Calculated properties

compound; space group; system; method; longest Li bond length in the first coordination shell [Å]; ε⊥ (normal to the (010) plane) [%]
Li2PbGeS3Se; Cm; +2% biaxial strain in the (010) plane; r²SCAN; 2.591; -1.285